| Formula | Space group | Case | Functional | Remark | Result |
|---|---|---|---|---|---|
| isolated system of one neutral manganese atom and one neutral germanium atom | - | lowest electronic state found | scalar-relativistic r2SCAN | - | energy of the HOMO with the atoms 0.25 Å apart -4.76 eV; energy of the HOMO with the atoms 0.3 Å apart -3.40 eV; energy of the HOMO with the atoms 0.35 Å apart -3.63 eV; energy of the HOMO with the atoms 0.4 Å apart -5.10 eV; energy of the HOMO with the atoms 0.45 Å apart -5.26 eV; energy of the HOMO with the atoms 0.5 Å apart -5.25 eV |
| interstitial H in a non-crystalline In-Ga-Zn mixed oxide (In:Ga:Zn = 1:3:6 by moles of metal) | - | mean over sites, Fermi level at the conduction band minimum, against ½H2 | HSE06 hybrid DFT | a learned potential made the glass; not checked against measurements; some of its traps are shallow in r2SCAN, and may ionise in a larger cell | E_f (q = -1) 0.40 eV |
| amorphous SiO2 with 4.1 OH per nm² | - | reaction O-H* + IiPr → O* and (IiPr·H)* (IiPr = 1,3-diisopropylimidazol-2-ylidene), 1.45 nm² cell, gas at 10 Pa | transition-state theory on optB88-vdW//r2SCAN+rVV10 | r2SCAN+rVV10 missed its lab check on sticking probabilities; no saddle was found; one patch of a glass that a learned potential made; the reference surface relaxed to a lower form; the slab has a lower form | log10 of the forward turnover frequency in s⁻¹ at 250 °C, neglecting the reverse reaction 4.3 |
| gaseous SiOFBr | - | name: bromofluorooxosilicon | ωB97M-V//ωB97X-D3(BJ) | - | oxygen 2p content of the orbital vacated by vertical electron removal 80 %; bromine 4p content of the orbital vacated by vertical electron removal 13 %; √⟨r²⟩ of the orbital emptied upon vertical ionization 1.4 angstrom |
| bare Cu(111) surface | - | Zn atom (in CH3Zn; bonded to C, and to 3 Cu of the surface) of reacted ZnMe2 (split into CH3Zn (on Cu) and CH3 (on Cu)), coverage 1.14 per nm² | RPBE ΔSCF on r2SCAN+rVV10 geometries | its lab check passed, but had no case like this; its calibration, in a metal, may not carry over; other products may be lower | Zn 2p3/2 core-level binding energy (CLBE, Fermi-level reference, aligned to one measured peak) 1021.29 eV |
| bare β-Si3N4(10-10) | - | etch step SF4(g) → F (on 1 Si) + SF3 (on 2 N), with the surface's N-Si and N-Si parted (SF4 breaking its S-F bond), 1.32 nm² cell | HSE06-D3(BJ)//r2SCAN+rVV10 | - | theoretical E_gap (thin slab, incl. surface states, before reaction) 2.74 eV; E_HOMO (slab, before reaction, vs. vacuum) -5.70 eV; lowest unoccupied level of the slab relative to the vacuum level before reaction -2.96 eV; theoretical thin-slab band gap including surface states with the products adsorbed 3.01 eV |
| bare monoclinic HfO2(-111) | - | C atom (in C5H7O2; bonded to H and 2 C) of reacted acetylacetone (enol) (split into C5H7O2 (on Hf) and H (on O)), coverage 0.76 per nm² | r2SCAN ΔSCF on r2SCAN+rVV10 geometries | not checked against measurements; other products may be lower | C 1s core-level shift (CLS) referenced to the C with H and 2 C as bonded neighbors in an isolated Hacac molecule -0.59 eV; initial-state part of the C 1s shift (relative to C bonded to H and 2 C in gaseous Hacac) 0.67 eV; final-state (screening) part of the C 1s shift (relative to C bonded to H and 2 C in gaseous Hacac) -1.26 eV |
| h-BN | P63/mmc | vacancy of B, at the measured lattice, charge -3, atom: B with 4 N at 1.50 to 1.66 Å, 2.9 Å from the defect | HSE06 ΔSCF on r2SCAN geometries | such values missed their lab check, which had only other elements | ΔEB(B 1s) relative to the perfect crystal -2.66 eV |
| intermediate in the aqueous cleavage of the Si-O bond of Si(CH3)(OH)2-OSiH3 (a cluster model of a low-k organosilicate) by NH2O⁻ | - | 3 further explicit waters, etchant at 1 mol/L, associative path; at this point: adduct | ωB97M-V/SMD//B3LYP-D4 | - | Si-O Wiberg bond order (bond to the leaving group) 0.54; IAO charge on the central Si atom 1.77 e; q_IAO(leaving O) -1.05 e |
| Ca2Rh5B4 | Fmmm | r2SCAN structure, axes a < b < c | PBEsol + Boltzmann transport with a constant mean free path | the same calculation in r2SCAN missed its lab check | Hall carrier concentration nH at 295 K (from the magnitude of the mean RH) 1.29 ×10²² cm⁻³; carrier Hall mobility normalised to a mean free path of 1 nm at 295 K 2.70 cm²/(V s) |
| indium gallium zinc oxide | P2/m | Zn_In, Ga and Zn ordered in rows, charge +1, spin 1, on the In site with 6 O at a mean 2.19 Å, about Cs symmetry, nucleus: In with 6 O at 2.15 to 2.24 Å, 2.24 Å from the atom with the most spin, mean of 2 alike | DD-PBE0 on HSE06 geometries | the isotropic part lacks core polarization | indium-115 isotropic HFC constant -28.4 MHz; ¹¹⁵In anisotropic HF coupling A_aniso (A∥ = A_iso + 2A_aniso) -0.61 MHz |
| Mo thermal ALD process MoF₆/HI/H₂ on Mo(110) | - | doses: 10 Pa for 2 s then 100 Pa for 10 s then 100 Pa for 10 s, with 5 s purges | a mean-field microkinetic model on rev-vdW-DF2 (worse than guessing on published processes) | this model missed its lab check; by-products leave only because the model's crowding weakens their binding; self-limited growth | net growth per cycle (GPC) of Mo at 300 °C 1.1 atoms/nm²; net growth per cycle (GPC) of Mo at 400 °C 2.4 atoms/nm² |
| Cl⁻ formation from gas-phase AgCl⁻ by Ag atom loss | - | - | ωB97M-V//ωB97X-D3(BJ) | not checked against measurements | 0 K dissociation energy 1.15 eV |
| bare Ru(0001) surface | - | intact adsorbed NbCl5, coverage 0.99 per nm² | r2SCAN on r2SCAN+rVV10 geometries | - | Φ (with adsorbate) 5.55 eV |
| MgCl2(10-14) | - | reaction Mg(CH3)2* → Mg vacancy + Mg(CH3)2(g) at a top Mg atom (originally bonded to 5 Cl), 1.56 nm² cell | HSE06-D3(BJ)//r2SCAN+rVV10 | not checked against measurements | energy required for desorption of the etch product 2.35 eV |
| gaseous PS2 | - | name: phosphorus disulfide | ωB97X-D3(BJ) | - | Hirshfeld partial charge on phosphorus 0.22 e; Hirshfeld atomic charge of each S -0.11 e; net Hirshfeld spin population at the P site 0.43; Hirshfeld spin density on each sulfur atom 0.29 |